{"compound": "Cu2O(100) with a bridging OH density of 5.6 nm⁻², as a model of the native oxide on Cu", "system": "reaction O-H* + MoOCl4 → O-MoOCl3* + HCl, in-plane cell area 1.43 nm²", "method": "optB88-vdW//r2SCAN+rVV10", "remark": "not checked against measurements", "energy change of reaction from isolated reactants to adsorbed products [eV]": -1.75, "ΔE, separated reactants → separated products [eV]": -1.56, "by-product desorption energy [eV]": 0.19}
{"compound": "scandium-doped wurtzite GaN (50% of cation sites)", "system": "(0001) thin film under -3% biaxial strain, one quasirandom Ga24Sc24N48 supercell", "method": "r2SCAN+rVV10", "remark": "this method missed its lab check", "high-frequency dielectric constant perpendicular to the c axis": 5.81, "electronic dielectric constant along [0001]": 6.02}
{"compound": "amorphous InGaZnO_x (In/Ga/Zn molar ratio 1/2/1)", "system": "O atom (bonded to 1 In and 2 Ga; 2.68 Å from the defect) at interstitial H (charge +1; as a hydroxyl; nearest metals Zn at 2.4 Å, In at 2.6 Å, In at 2.6 Å, Ga at 2.9 Å and Ga at 3.0 Å)", "method": "r2SCAN", "remark": "not checked against measurements; a learned potential made the glass; without the cell's charged background, about 0.2 eV higher per unit of positive charge; with the core hole its sign may differ", "O 1s binding energy shift without final-state effects, relative to the O average in the defect-free film [eV]": 0.43, "initial-state ΔBE(O 1s) vs. the same atom without the defect [eV]": 0.10}
{"compound": "reaction cyclo[CCH2CHCHCHCHCHCH]* → CH2CCHCHCHCHCHCH* on Al-terminated θ-CuAl2(001)", "method": "rev-vdW-DF2", "remark": "not checked against measurements", "reaction energy for separately adsorbed reactants and products [eV]": -0.73}
{"compound": "Al(CH3CH(CH2)CH3)2(CH3) adsorbed on Al-terminated Al3Ta(110)", "method": "detailed balance with unit sticking on rev-vdW-DF2", "remark": "this method missed its lab check on binding energies; a bond is so stretched that an adsorbate may be little more than its pieces", "log10 of the desorption rate constant in s⁻¹ at 200 °C": 4.3, "log10 of the desorption rate constant in s⁻¹ at 300 °C": 6.9, "log10 of the desorption rate constant in s⁻¹ at 400 °C": 8.8}
{"compound": "orthorhombic HfO2(100) on amorphous SiO2", "system": "O atom (bonded to 1 O at 1.42 Å and 2 Hf at 2.03 to 2.16 Å; bonded to the added O; 0.1 Å into the orthorhombic HfO2 from the interface) at interstitial O (charge 0; 1.3 Å into the amorphous SiO2 from the interface) in a stack", "method": "HSE06 ΔSCF", "remark": "atoms' shifts narrowly missed their lab check; one small model of the interface", "ΔEB(O 1s) relative to the same atom in the defect-free system [eV]": 1.55}
{"compound": "amorphous phase of InGaZnO4 (270 K/ps quench)", "system": "O atom (neighbours Zn at 1.91 Å (which has 4 O), In at 2.11 Å (5 O), In at 2.15 Å (3 O); 3.48 Å from the defect) at an O vacancy holding one H (charge -1; as H on metal; the missing O was bonded to 2 In and 1 Ga; nearest metals Zn at 1.7 Å, In at 2.0 Å, In at 2.5 Å, Zn at 3.0 Å and Ga at 3.5 Å)", "method": "r2SCAN ΔSCF", "remark": "not checked against measurements; a learned potential made the glass; it may ionize in a larger cell; metals trap two of the electrons, and in HSE06 such forms are almost never as stable as charge +1; without the cell's charged background, about 0.2 eV higher per unit of positive charge", "oxygen 1s core-level binding energy minus its mean value in the film without defects [eV]": -1.43}
{"compound": "ordered PbZr0.5Ti0.5O3", "space_group": "R3m", "system": "substitutional Si impurity at the Ti site (SiTi)", "method": "r2SCAN", "remark": "this charge state isn't settled", "shortest Si–O separation, defect charge +3 [Å]": 1.68, "Si off-site displacement, q = +3 [Å]": 0.47, "shortest Si–O separation, defect charge +1 [Å]": 1.77, "Si off-site displacement, q = +1 [Å]": 0.20, "shortest Si–O separation, defect charge 0 [Å]": 1.80, "Si off-site displacement, q = 0 [Å]": 0.08}
{"compound": "bare Mo(110)", "system": "Mo(CO)6 adsorbed on a full inhibitor layer of methanesulfonic acid (bound by MeSO3H → CH3SO3* + ½ H2; 5.9 per nm²), less one molecule per cell,, 1.54 nm² cell", "method": "r2SCAN+rVV10", "remark": "the reference layer relaxed to a lower form", "shortest distance from the molecule's O to an inhibitor's H [Å]": 2.54, "z(Mo, precursor) − z(top heavy atom, undisturbed layer) [Å]": 3.3, "total Bader charge of the adsorbed molecule [e]": -0.21}
{"compound": "GaN", "space_group": "P63mc", "system": "S on N's site at the threading mixed (a+c) dislocation, Burgers vector 1/3⟨11-23⟩, line along [0001], glide plane (1-100), lowest core structure found, one defect per 10.4 Å of line", "method": "HSE06 on r2SCAN geometries", "remark": "the same calculation in r2SCAN missed its lab check in Si; may not be converged with the cell's size", "dislocation binding energy of the defect with charge +1, positive if attractive [eV]": 1.99}
{"compound": "gaseous AlMe2Et", "system": "name: ethyldimethylaluminium", "method": "CCSD(T)//ωB97X-D3(BJ)", "remark": "not checked against measurements; the ion is at best metastable", "adiabatic electron affinity Eea [eV]": 0.00, "VDE (anion) [eV]": 0.70}
{"compound": "thermal-mode ALD of TaSi2, step 1 TaBr5, step 2 SiH3N(CH3)2, on the Si-terminated TaSi2(10-12) growth surface", "system": "doses: 10 Pa for 2 s then 100 Pa for 10 s, with 5 s purges", "method": "a mean-field microkinetic model on r2SCAN+rVV10//rev-vdW-DF2 (worse than guessing on published processes)", "remark": "this model missed its lab check; some by-products' volatility is assumed; saturation is unsure, as dense layers rebuild the surface; self-limited growth, with solid C favoured; the amount may depend on the film's assumed reach", "net Si deposition per ALD cycle at 400 °C [atoms/nm²]": 3.8, "net Ta deposition per ALD cycle at 400 °C [atoms/nm²]": 1.9}
{"compound": "an isolated pair of neutral N and Mn atoms", "system": "lowest electronic state found, relative to the separate atoms", "method": "scalar-relativistic Hartree-Fock", "remark": "not checked against measurements", "E_int at R = 0.9 Å [eV]": 36.62, "E_int at R = 1 Å [eV]": 22.66, "E_int at R = 1.1 Å [eV]": 14.85, "E_int at R = 1.2 Å [eV]": 10.08, "E_int at R = 1.3 Å [eV]": 6.861, "E_int at R = 1.4 Å [eV]": 4.447}
{"compound": "the gas-phase dissociative ionization e⁻ + AlMe(OiPr) → Al(OiPr) + CH3⁺ + 2 e⁻", "method": "r2SCAN-D4//ωB97X-D3(BJ)", "remark": "not checked against measurements", "reaction threshold energy from thermochemistry at 0 K [eV]": 11.64}
{"compound": "elementary step CH3OH* → CH3O* + H* on EtCp-covered Ru(0001) (1.9 EtCp nm⁻²)", "system": "slab cell with a surface area of 1.59 nm²", "method": "harmonic transition-state theory on r2SCAN+rVV10//rev-vdW-DF2", "remark": "the same calculation in rev-vdW-DF2 missed its lab check on clean surfaces' barriers; any barrier to entering the layer is left out", "log10 of the unblocked reaction probability per gas-surface encounter at 300 °C (no blocking by the layer)": -1.6}
{"compound": "the Al vacancy on Al-terminated D022 Al3Ti(101)", "system": "ideal cut, lowest-energy termination", "method": "PBEsol", "remark": "not checked against measurements", "effective formation energy, measured from the perfectly stoichiometric bulk crystal at 300 °C [eV]": 0.36}
{"compound": "a C dangling bond (backed by three Si) near the interface of SiO2 on the polar faces of 4H-SiC", "system": "0.8 Å into the 4H-SiC from interface 2, the C face, (000-1), of 4H-SiC against SiO2, total charge +1, reaction: C-H → bare C + H in a nearby bond", "method": "HISS", "remark": "one path at one site in one model; the bonds that change differ from those named; the same calculation in HSE06 missed its lab check", "energy of the transition state relative to the final state [eV]": 1.22}
{"compound": "180° domain wall on the (31-40) plane in wurtzite AlN", "system": "at -3% biaxial strain transverse to the polar axis, IDB* domain wall, kink-to-kink distance 3½ cells, step carried by the kinks already present", "method": "HSE06 on r2SCAN+rVV10 geometries", "remark": "not checked against measurements; small changes of the gap are unreliable", "calculated VBM–CBM gap (of a single domain, on the supercell's k-mesh) [eV]": 6.07, "calculated VBM–CBM gap (with the walls, on the supercell's k-mesh) [eV]": 6.08, "ΔEv (relative to single domain) [eV]": -0.03, "CBM shift with respect to the single domain [eV]": -0.02}
{"compound": "isolated Xe⁰–Bi⁰ atom pair", "system": "state: lowest found, energy reference: free atoms", "method": "scalar-relativistic Hartree-Fock", "remark": "not checked against measurements; lacks spin-orbit coupling, which matters here", "E_int at R = 2 Å [eV]": 13.39, "E_int at R = 2.2 Å [eV]": 7.668, "E_int at R = 2.4 Å [eV]": 4.747, "E_int at R = 2.6 Å [eV]": 3.279, "E_int at R = 2.8 Å [eV]": 2.204, "E_int at R = 3 Å [eV]": 1.354}
{"compound": "gaseous LaCp2(OSiMe3)", "method": "PBE0-D3(BJ)", "shortest La-C bond in the coordination sphere of the central atom [Å]": 2.809, "largest La-C separation between central La and a ligand C [Å]": 2.836, "La-O bond distance, center to ligand [Å]": 2.158, "central La atomic charge from intrinsic atomic orbitals [e]": 1.24, "net atomic charge of the central lanthanum atom by Bader partitioning [e]": 2.00}
{"compound": "trigonal FOY", "system": "W interstitial (W_i), under the most favourable growth conditions for the dopant, Δμ_W = 0 eV relative to the elemental phase", "method": "r2SCAN with HSE06 band edges", "remark": "a lower state may be missing; an unsure finite-size correction; not checked against measurements", "formation energy at the VBM for charge state +6 [eV]": -8.83, "formation energy at the VBM for charge state +4 [eV]": -5.96, "formation energy at the VBM for charge state +3 [eV]": -3.72}
{"compound": "the reaction Zn(C2H5)2* → Zn(C2H5)* + C2H5* on Rh(111) precovered with 6.0 Cl per nm²", "system": "1.01 nm² cell", "method": "rev-vdW-DF2", "Zn–C distance in the transition state, breaking bond [Å]": 2.09, "magnitude of the imaginary vibrational wavenumber at the saddle point, slab kept rigid [cm⁻¹]": 229, "net QTAIM charge on the adsorbate in the transition state [e]": 0.36, "E_ZPE(TS) − E_ZPE(IS) [eV]": -0.03}
{"compound": "gas-phase oxidative addition RhCp(CO) + CH3OH → RhH(CH3O)Cp(CO)", "method": "transition-state theory with Eckart tunneling on ωB97M-V//ωB97X-D3(BJ)", "remark": "this method missed its lab check on rates; may be far slower at low pressure", "log₁₀ of the rate coefficient in cm³ molecule⁻¹ s⁻¹ at 100 °C in the high-pressure limit": -16.8, "log₁₀ of the rate coefficient in cm³ molecule⁻¹ s⁻¹ at 200 °C in the high-pressure limit": -16.5, "log₁₀ of the rate coefficient in cm³ molecule⁻¹ s⁻¹ at 300 °C in the high-pressure limit": -16.2, "log₁₀ of the rate coefficient in cm³ molecule⁻¹ s⁻¹ at 400 °C in the high-pressure limit": -16.0}
{"compound": "hydrogen interstitial defect in a-Ga-Zn-O, Ga/Zn = 2/1", "system": "structure 7, 168 atoms per cell, EF = EC, μ = ½E(H2)", "method": "DD-PBE0", "remark": "a learned potential made the glass; not checked against measurements", "site-minimum formation energy, charge +1 [eV]": 0.18, "lowest formation energy over sites at charge -1, considering only hydride configurations at -1 [eV]": -0.45}
{"compound": "gas-phase dissociative ionization e⁻ + Zr(OiPr)4 → Zr(OiPr)3⁺ + OiPr + 2 e⁻", "method": "ωB97M-V//ωB97X-D3(BJ)", "remark": "not checked against measurements", "reaction threshold energy from thermochemistry at 0 K [eV]": 10.56}
{"compound": "reaction CN* → C* + N* on Mo/N-terminated β-Mo2N(001)", "method": "r2SCAN+rVV10//rev-vdW-DF2", "remark": "the same calculation in rev-vdW-DF2 missed its lab check; a lower path, on which other bonds change too, may exist", "ETS − EIS, with the adsorbed reactant as initial state [eV]": 2.00}
{"compound": "SiO2 (amorphous, ordinary density, from bond switching)", "system": "reaction Si-O + NH3 → Si-NH2 + H-O of one molecule with one Si-O bond, breaking one 1.63 Å bond, chosen for its low saddle-point energy, between an attacked Si with 4 O ligands and a leaving O linking 2 Si at an angle of 133°", "method": "r2SCAN+rVV10", "remark": "barely checked against measurements; the glass is a bond-switching model; other bonds change too; probably about 0.2 eV too low, to judge by coupled cluster on molecules; includes the molecule's move from another atom, where it may react more easily", "ETS − E(lowest state of the molecule beside the bond) [eV]": 1.10}
{"compound": "CrB-type NiZr", "system": "r²SCAN geometry, a < c < b setting", "method": "PBEsol", "remark": "the lattice has imaginary phonons at 295 K in one or more functionals", "specific Sharvin conductance, (001) plane [×10¹⁵ S/m²]": 0.417, "specific Sharvin conductance, (100) plane [×10¹⁵ S/m²]": 0.545, "specific Sharvin conductance, (010) plane [×10¹⁵ S/m²]": 0.483, "specific Sharvin conductance, (110) plane [×10¹⁵ S/m²]": 0.544, "specific Sharvin conductance, (101) plane [×10¹⁵ S/m²]": 0.531, "specific Sharvin conductance, (011) plane [×10¹⁵ S/m²]": 0.425}
{"compound": "clean W(110)", "system": "reaction MoCl5 → MoCl4* + Cl* at a full inhibitor layer of bis(dimethylamino)dimethylsilane (bound by SiMe2(NMe2)2 → SiC4H12N* + C2H6N*; 1.3 per nm²), less one molecule per cell,, 10 Pa gas pressure, 1.48 nm² cell", "method": "transition-state theory on rev-vdW-DF2//r2SCAN+rVV10", "remark": "not checked against measurements; the product can fall back, so it assumes a further step that takes 1 s; with estimated vibrations", "log10 of the net rate per site in s⁻¹ at 250 °C, for this reaction in the absence of competing ones": -0.8, "log10 of the net rate per site in s⁻¹ at 400 °C, for this reaction in the absence of competing ones": -0.5, "log10 of the net rate per site in s⁻¹ at 550 °C, for this reaction in the absence of competing ones": -0.2}
{"compound": "Cl substituting for Ru at the RuAl(110)/Ta-terminated WC-type TaN(0001) coincidence interface", "system": "A = 1.51 nm² per solute, coincidence lattice of 6:10 surface meshes, azimuthal rotation 24.7°, TaN strained by 1.6% and -0.5%", "method": "r2SCAN", "remark": "not checked against measurements; an idealized interface, with no sites tried inside the TaN", "segregation energy at the most stable site, relative to a substitutional site in bulk RuAl (negative = favorable segregation) [eV]": -0.52}
{"compound": "the gas-phase reaction Ru(acac)2(CO)2 → Ru(acac)2(CO) + CO", "system": "acac: acetylacetonato", "method": "ωB97M(2)//PBE0-D3(BJ)", "remark": "this method missed its lab check", "bond dissociation energy at 298 K (as an enthalpy) [kJ/mol]": 173.2}
{"compound": "NH2 adsorbed on Ir(111) precovered with 1.9 (MeCp) per nm²", "system": "1.61 nm² cell", "method": "RPBE//rev-vdW-DF2", "remark": "the same calculation in rev-vdW-DF2 missed its lab check on clean surfaces; the clean surface's cell may differ in width", "change in adsorption energy relative to the clean surface (positive = weaker binding) [eV]": 0.36}